* rhombohedral SnSi5 (R32): HSE06 hybrid DFT calculated minimum direct band gap 1.290 eV